Calculated properties

With DFT (r2SCAN), we obtain for CaPtZn in #63 a real part of the dielectric function at 633 nm of -8.0 and an optical dielectric constant (imaginary part, 633 nm) of 9.9.

With DFT (r2SCAN), we obtain for HfPd$_{5}$P in #123 a real part of the dielectric function at 633 nm of 9.8 and an optical dielectric constant (imaginary part, 633 nm) of 27.

With DFT (r2SCAN), we obtain for LaMg$_{4}$Ni$_{2}$ in #136 a real part of the dielectric function at 633 nm of -9.5 and an optical dielectric constant (imaginary part, 633 nm) of 16.

Calculations on La$_{3}$Ag$_{2}$Au$_{4}$ in #12 with DFT (r2SCAN) yield a real part of the dielectric function at 633 nm of -7.4 and an optical dielectric constant (imaginary part, 633 nm) of 7.8.

Calculations on CaSn$_{2}$ in #65 with DFT (r2SCAN) yield a real part of the dielectric function at 633 nm of -20 and an optical dielectric constant (imaginary part, 633 nm) of 21.

Calculations on Mg2NiPt in Fm-3m with DFT (r2SCAN) yield a real part of the dielectric function at 633 nm of -12 and an optical dielectric constant (imaginary part, 633 nm) of 16.

With DFT (r2SCAN), we obtain for LaPdCuAl$_{2}$ in #129 a real part of the dielectric function at 633 nm of -4.2 and an optical dielectric constant (imaginary part, 633 nm) of 13.

With r2SCAN+rVV10, we obtain for AuTaTe$_{5}$ in #63 a real part of the dielectric function at 633 nm of -0.02 and an optical dielectric constant (imaginary part, 633 nm) of 15.

Calculations on Y$_{3}$Ru$_{3}$Ga$_{8}$ in #71 with DFT (r2SCAN) yield a real part of the dielectric function at 633 nm of 0.29 and an optical dielectric constant (imaginary part, 633 nm) of 18.

Calculations on Ca2AgGaN in P21/m with DFT (r2SCAN) yield a real part of the dielectric function at 633 nm of -2.7 and an optical dielectric constant (imaginary part, 633 nm) of 9.7.

Calculations on Mg$_{2}$NiGe$_{2}$ in #12 with DFT (r2SCAN) yield a real part of the dielectric function at 633 nm of 5.6 and an optical dielectric constant (imaginary part, 633 nm) of 19.

Calculations on TaNb$_{6}$Rh in #38 with DFT (r2SCAN) yield a real part of the dielectric function at 633 nm of -9.5 and an optical dielectric constant (imaginary part, 633 nm) of 30.

With DFT (r2SCAN), we obtain for Ca2Pd2Sn in Immm a real part of the dielectric function at 633 nm of -5.2 and an optical dielectric constant (imaginary part, 633 nm) of 9.1.

With DFT (r2SCAN), we obtain for Cu$_{2}$AuAl in #123 a real part of the dielectric function at 633 nm of -6.2 and an optical dielectric constant (imaginary part, 633 nm) of 8.2.

With DFT (r2SCAN), we obtain for YMg4Pd2 in P42/mnm a real part of the dielectric function at 633 nm of -10 and an optical dielectric constant (imaginary part, 633 nm) of 11.

Calculations on BaPd$_{4}$Zn$_{8}$ in #139 with DFT (r2SCAN) yield a real part of the dielectric function at 633 nm of -9.3 and an optical dielectric constant (imaginary part, 633 nm) of 13.